Simulation summary

formula; space group; theory; vertical excitation energy to the ⁴T2 state of Cr(III) [eV]; position of the Cr³⁺ ⁴T_1(⁴F) absorption band [eV]
monoclinic ReMoAlO₈; Cm; NEVPT2; 1.96; 2.95